Q: What does r2SCAN give for Nb2PtAl intermetallic [F-43m]?
A: The max. atomic moment is 0.46 μB, the saturation magnetic polarisation Js is 0.16 T, the magnitude of the spin polarisation P at the Fermi energy is 76 % and the energy change from FM to the most stable non-FM ordering is 23.5 meV per magnetic atom.

Q: What does r2SCAN give for hafnium molybdenum rhenium germanide (Hf3Mo2ReGe3) [Amm2] (remark: the magnetic order is undecided)?
A: The max. atomic moment is 0.19 μB, the saturation magnetic polarisation Js is 0.05 T, the magnitude of the spin polarisation P at the Fermi energy is 20 % and the energy change from FM to the most stable non-FM ordering is 1 meV per magnetic atom.

Q: What does r2SCAN give for Ba3CaPt [R3m]?
A: The max. atomic moment is 0.10 μB, the saturation magnetic polarisation Js is 0.02 T, the magnitude of the spin polarisation P at the Fermi energy is 17 % and the energy change from FM to the most stable non-FM ordering is 56 meV per magnetic atom.

Q: What does r2SCAN give for vanadium chromium phosphide (V3CrP4) [P-6m2]?
A: The max. atomic moment is 0.97 μB, the saturation magnetic polarisation Js is 0.00 T, the magnitude of the spin polarisation P at the Fermi energy is 0.0 % and the energy change from FM to the most stable non-FM ordering is -29 meV per magnetic atom.

Task: estimate the r2SCAN+U result for magnesium chromium molybdenum oxide (MgCrMoO4) [P4_122] (remark: the magnetic order is undecided).
Answer: max. atomic moment 2.46 μB, saturation magnetic polarisation Js 0.22 T and energy change from FM to the most stable non-FM ordering -118 meV per magnetic atom

As measured, Ni3Fe (Pm-3m) has an ordered moment of 2.97 μB (Cu3Au type, for Fe, ordered, neutron diffraction) and a saturation magnetisation of 1.265 T (300 K).
Q: What does r2SCAN give for L12 Ni3Fe [Pm-3m]?
A: The max. atomic moment is 3.19 μB, the saturation magnetic polarisation Js is 1.43 T, the magnitude of the spin polarisation P at the Fermi energy is 58 % and the energy change from FM to the most stable non-FM ordering is 111 meV per magnetic atom.

Task: estimate the r2SCAN result for LiNbTe2 [P-3m1].
Answer: max. atomic moment 1.16 μB, saturation magnetic polarisation Js 0.00 T, magnitude of the spin polarisation P at the Fermi energy 0.0 % and energy change from FM to the most stable non-FM ordering -86 meV per magnetic atom

Q: What does r2SCAN give for V3Fe3AsTe3 [R3m]?
A: The max. atomic moment is 2.36 μB, the saturation magnetic polarisation Js is 0.00 T, the magnitude of the spin polarisation P at the Fermi energy is 100 % and the energy change from FM to the most stable non-FM ordering is -181 meV per magnetic atom.

Task: estimate the r2SCAN result for FeKSeS [C2/m].
Answer: max. atomic moment 3.25 μB, saturation magnetic polarisation Js 0.00 T and energy change from FM to the most stable non-FM ordering -517 meV per magnetic atom

Task: estimate the r2SCAN result for La3Y3Ir2 intermetallic [P2_1/m].
Answer: max. atomic moment 0.07 μB, saturation magnetic polarisation Js 0.05 T and magnitude of the spin polarisation P at the Fermi energy 6 %

Task: estimate the r2SCAN+rVV10 result for scandium aluminum oxide (Sc3AlO) [P6_3/mmc].
Answer: max. atomic moment 0.12 μB, saturation magnetic polarisation Js 0.06 T and magnitude of the spin polarisation P at the Fermi energy 8 %

In experiments on BiFeO3 (R3c), the ordered moment is 3.75 μB (R3c, for Fe). In experiments on BiFeO3 (R3c), the saturation magnetisation is 0.01488 T (film, 298 K, weak ferromagnetism, maximum field 2387 kA/m).
Task: estimate the r2SCAN result for R-phase bismuth ferrite.
Answer: max. atomic moment 3.75 μB, saturation magnetic polarisation Js 0.00 T and energy change from FM to the most stable non-FM ordering -280 meV per magnetic atom